Calculated properties

We ran GGA-PBEsol on Ga5AlN6 (gallium aluminum nitride) (space group Cmmm, no. 65) (-1% (001) biaxial strain) and found that its lowest optical phonon frequency at Γ (imaginary shown as negative) is 145.7 cm^-1, its ⟨ε∞⟩ is 7.516 and its mean long-wavelength refractive index is 2.741.
When the Li-Au-Zn-Al compound LiAu2ZnAl (space group P3m1, no. 156) is calculated with r²SCAN, the ΔEf is -0.4 eV per atom.
We ran Vashishta (force field) on 6H-silicon carbide (space group P6_3mc, no. 186) (+2% (11-20) biaxial strain) and found that its energy relative to the unstrained structure is 11.22 meV atom⁻¹ and its average of the two in-plane principal stresses (tension taken as positive) is 8.393 GPa.
When ordered InP0.2As0.6Sb0.2 (space group Imm2, no. 44) is calculated with r²SCAN, the cell volume per atom is 29 Å3/atom.
When aluminum monoxycarbide (space group R-3m, no. 166) is calculated with r²SCAN, the conduction-band effective mass is 0.30 mₑ.
When HOF (space group P2_12_12_1, no. 19) is calculated with rVV10 (remark: without LO-TO splitting), the maximum zone-center phonon frequency (no LO-TO splitting) is 3238 cm^-1.
We ran mBJ on Ga2AlP2Bi (space group I-4m2, no. 119) (remark: doubtful) and found that its directionally averaged hole effective mass (harmonic mean) is 0.174 mₑ.
When Ag3TaSSe3 (space group R3m) (-0.75% biaxial strain in the (0001) plane) is calculated with GGA-PBEsol, the calculated E_gap is 1.5 eV.
When ordered CaGa1.5Al0.5 (space group Cm, no. 8) is calculated with GGA-PBEsol, the bulk modulus B0 is 55 GPa.
We ran r²SCAN on FeAl2Si (iron aluminum silicide) (space group P6_3/mmc, no. 194) and found that its cell volume per atom is 13 Å3/atom.
When Sc2AsPSe8 (space group P1, no. 1) is calculated with r2SCAN+D3(BJ), the shear modulus (VRH average) is 17.93 GPa, the VRH-averaged elastic modulus E is 45.53 GPa and the Poisson's ratio (Hill) is 0.269.
We ran WC on the W-Pt-Ag compound W6PtAg (space group Pm-3, no. 200) and found that its density of states N(E) averaged over approximately EF ± 0.2 eV is 0.921 states/eV per atom.
We ran GGA-PBEsol on Zr3AgAl3Si2 (zirconium silver aluminum silicide) (space group P-62m, no. 189) and found that its density of states N(E) averaged over approximately EF ± 0.2 eV is 0.663 states/eV per atom, its shear modulus (VRH average) is 53.40 GPa, its VRH-averaged elastic modulus E is 141.2 GPa, its elastic stiffness constant C11 is 182.7 GPa, its elastic stiffness constant C12 is 113.0 GPa and its elastic stiffness constant C13 is 101.8 GPa.
When KAuSe (potassium gold selenide) (space group Cmcm, no. 63) is calculated with GW (G0W0@PBE), the calculated E_gap is 3.0 eV.
When Sn3S2Se4 (space group P-3m1, no. 164) (+4.5% equibiaxial strain in (0001), other strain components zero) is calculated with r2SCAN+D3(BJ) (remark: without LO-TO splitting), the maximum zone-center phonon frequency (no LO-TO splitting) is 294 cm^-1.
When ordered MoS0.5Se0.5Te (space group P3m1, no. 156) is calculated with rVV10, the cell volume per atom is 23 Å3/atom.
When ordered PbHgSe1.5Te0.5 (space group R3m, no. 160) is calculated with GGA-PBEsol, the cell volume per atom is 35 Å3/atom.
We ran r2SCAN+rVV10 on Hf2InN (hafnium indium nitride) (space group P6_3/mmc, no. 194) and found that its cell volume per atom is 17 Å3/atom.
We ran r2SCAN+rVV10 on KAuC2 (space group P42/mmc) (+2.4% biaxial strain in the (001) plane) and found that its cell volume per atom is 24 Å3/atom.
When the Mn-Fe-Co compound Mn2FeCo (space group Pmm2, no. 25) (at p = 4 GPa) is calculated with r²SCAN, the cell volume per atom is 10 Å3/atom.
We ran rVV10 on TiSn2SSe5 (space group P3m1, no. 156) and found that its shear modulus (VRH average) is 18.46 GPa, its VRH-averaged elastic modulus E is 47.20 GPa, its elastic stiffness constant C11 is 100.8 GPa, its elastic stiffness constant C12 is 28.52 GPa, its elastic stiffness constant C13 is 17.64 GPa and its elastic stiffness constant C33 is 35.49 GPa.
When Cd2BeS2Te (space group I-4m2, no. 119) is calculated with GGA-PBEsol (remark: doubtful), the static k value is 12.
We ran GGA-PBEsol on ordered GeS0.2Se0.8 (space group I4/mmm, no. 139) and found that its cell volume per atom is 21 Å3/atom.
We ran HSE on ordered SrCdSi0.5Ge0.5 (space group P4mm, no. 99) and found that its elastic stiffness constant C33 is 78.64 GPa, its elastic stiffness constant C44 is 31.26 GPa, its Poisson's ratio (Hill) is 0.228, its longitudinal sound speed in the polycrystalline material is 4.043 km s⁻¹, its polycrystalline transverse sound velocity is 2.401 km s⁻¹ and its Debye temperature from elastic wave velocities is 266.5 K.